First-principles data

When SnO in P4/nmm (litharge structure, in tension along [001], other stresses relaxed) is calculated with r2SCAN+rVV10, the gap between the layers (at 7.5% tensile strain) is 2.807 Å, the gap between the layers (at 10% tensile strain) is 2.919 Å, the gap between the layers (at 10.6% tensile strain) is 2.947 Å, the gap between the layers (at 11.2% tensile strain) is 2.976 Å, the gap between the layers (at 11.9% tensile strain) is 3.004 Å and the gap between the layers (at 12.5% tensile strain) is 3.032 Å.